transition-state structure for F diffusing into NiSi(111) (Ni/Si termination), axes b < a < c, the most weakly bound atom of an adsorbed layer of 10.4 F atoms/nm² (8 per cell), with the others left on the surface, between its most stable site up to 2.15 Å deep and that 2.15 to 4.3 Å deep by rev-vdW-DF2 (remark: the saddle leads to a state with a displaced host atom) -> d_min(F–Si) 1.74 angstrom, d_min(F–Ni) 2.08 angstrom